Computed values

Compound	Symmetry	System	Method	Result
LaCr4N4	I4/m	-	r²SCAN	density 6.64 g/cm³; cohesive energy 4.95 eV/atom; states at Fermi level 0.181 per eV per atom
BaCuFeO3	I4/mmm	-	r2SCAN+U	density 5.95 g/cm³; energy above competing phases 44 meV/atom
ordered CrTe0.5Se0.5	P-6m2	-	r²SCAN	density 6.00 g/cm³; energy above competing phases 62 meV/atom; cohesive energy 3.44 eV/atom; states at Fermi level 0.38 per eV per atom
K7P3	P63/mmc	-	r2SCAN+rVV10	net moment 0.00 μB/atom
Nb5B2N2	Cmmm	(111) surface	r²SCAN	surface energy 2.17 J/m2
Ni2MoO6	P4_2/mnm	-	r2SCAN+U	net moment 0.00 μB/atom
FeP2TeO8	P-1	-	r2SCAN+U	density 3.66 g/cm³; energy above competing phases 46 meV/atom
Ca2Ni2O5	Pbam	-	PBEsol+DMFT at 600 K	magnetic ions' share of the states at the poorer edge of the gap by DMFT, taken as 0 if there is no gap or a wide band sets it 0.00 %
Cu4AlP2	Cm	-	r2SCAN+rVV10	volume 15.0 Å³/atom
NbNi2As3	Pnma	-	r2SCAN+rVV10	energy of formation -0.38 eV/atom
Y4Mn3Ga4Al	R3m	-	r²SCAN	largest atomic moment 3.80 μB; magnetisation 0.00 T; size of the spin polarisation at Fermi level 0.00 %; lead of parallel spins over the best other order -153 meV per magnetic atom
olivine-type Mg2GeS4	-	-	r²SCAN	energy of formation -1.17 eV/atom
AuGe2BO6	P-1	-	r²SCAN	net moment 0.00 μB/atom
ordered Hg0.5Zn0.5S	I-42d	light: 638, lifetime: 1, gap: HSE06, bands: semilocal	a photovoltaic cell's simulation (drift-diffusion, with HSE06's gap and AMSET on r2SCAN's bands)	cell efficiency under the laser at 638 nm 51.2 %; open-circuit voltage under the laser at 638 nm 1.25 V; short-circuit current per watt under the laser at 638 nm 493 mA/W; fill factor under the laser at 638 nm 83 %
Ca8La4Ni3Ti6N18	C2/m	double counting: fixed, bands: pbesol, kelvin: 300	PBEsol+DMFT at 300 K with a fixed double counting, paramagnetic	paramagnet's gap by DMFT 0.0 eV; mass enhancement by DMFT 3.09; electronic heat capacity coefficient γ by DMFT, per formula unit 108.8 mJ/(mol K²); paramagnet's largest lasting local moment along one axis by DMFT 0.61 μB; largest instantaneous local moment along one axis by DMFT 1.13 μB
Co2Pd7Te6	C2	double counting: fixed, bands: r2scan, kelvin: 600	r2SCAN+DMFT at 600 K with a fixed double counting, paramagnetic	paramagnet's gap by DMFT 0.0 eV; paramagnet's largest lasting local moment along one axis by DMFT 0.86 μB; largest instantaneous local moment along one axis by DMFT 1.62 μB